Computed values

At the rVV10 level, In4PbGe3Te4 in Pm shows a mixing enthalpy with respect to R-3m InGeTe and R-3m InPbTe of -0.717 meV/atom.